r2SCAN meta-GGA run on Mn2Be17 (space group R-3m, No. 166) finished: D_calc = 2.72 g/cc, energy relative to competing phases = -10 meV per atom, energy of cohesion = 3.83 eV per atom, density of states at the Fermi level = 0.12 per eV per atom
r2SCAN meta-GGA run on LaNi2In (space group Pmma, No. 51) finished: D_calc = 7.97 g/cc, energy relative to competing phases = 4 meV per atom, energy of cohesion = 4.33 eV per atom, density of states at the Fermi level = 0.51 per eV per atom
r²SCAN+U run on MgFeF6 (space group Cmmm) finished: D_calc = 3.28 g/cc
r2SCAN meta-GGA run on K3RuO4 (space group P-1, No. 2) finished: D_calc = 3.46 g/cc, energy of cohesion = 4.01 eV per atom
r2SCAN meta-GGA run on Pt2B (space group P41), no spin finished: D_calc = 16.74 g/cc, energy of cohesion = 6.12 eV per atom, density of states at the Fermi level = 0.369 per eV per atom
r²SCAN+U run on Sr2GaO2(BO3) (space group C2) finished: D_calc = 5.21 g/cc
r2SCAN meta-GGA run on SrRuOF4 (space group C2/c, No. 15) finished: D_calc = 4.24 g/cc, energy of cohesion = 4.80 eV per atom
r²SCAN+D4 run on SiHBr3 (space group P212121, No. 19) finished: D_calc = 3.08 g/cc, energy relative to competing phases = -10 meV per atom
r2SCAN meta-GGA run on Y2GaAl7 (space group C2/m) finished: D_calc = 3.85 g/cc, energy relative to competing phases = 26 meV per atom, energy of cohesion = 3.99 eV per atom, density of states at the Fermi level = 0.26 per eV per atom
r2SCAN meta-GGA run on Nb5Pd4P4 (space group I4/m, No. 87) finished: D_calc = 8.62 g/cc, energy relative to competing phases = 17 meV per atom, energy of cohesion = 5.60 eV per atom, density of states at the Fermi level = 0.41 per eV per atom
r2SCAN meta-GGA run on Zr6Ag5 (space group I4/mmm, No. 139) finished: D_calc = 7.98 g/cc, energy relative to competing phases = 35 meV per atom, energy of cohesion = 4.49 eV per atom, density of states at the Fermi level = 0.49 per eV per atom
DFT (PBE) run on MgWO4 (space group C2/m, No. 12) finished: D_calc = 3.78 g/cc, energy relative to competing phases = -98 meV per atom, energy of cohesion = 6.17 eV per atom [experimental value: MgWO4 (P2/c): density 6.89 g/cm³]
r2SCAN meta-GGA run on GdBeSi (space group P63/mmc, No. 194) finished: D_calc = 5.99 g/cc, energy of cohesion = 4.83 eV per atom, density of states at the Fermi level = 0.41 per eV per atom
r²SCAN+rVV10 run on BaGa2GeSe6 (space group P1, No. 1) finished: D_calc = 5.15 g/cc, energy relative to competing phases = -6 meV per atom, energy of cohesion = 3.84 eV per atom [experimental value: BaGa2GeSe6 (trigonal, R3): density 5.201 g/cm³ (X-ray density)]
r2SCAN meta-GGA run on GdCo2B2 (space group I4/mmm, No. 139) finished: D_calc = 8.21 g/cc, energy relative to competing phases = -82 meV per atom, energy of cohesion = 5.66 eV per atom, density of states at the Fermi level = 0.33 per eV per atom
r²SCAN+rVV10 run on Os2TlP2 (space group I4/mmm, No. 139) finished: D_calc = 10.58 g/cc, energy relative to competing phases = 285 meV per atom, energy of cohesion = 5.41 eV per atom, density of states at the Fermi level = 0.50 per eV per atom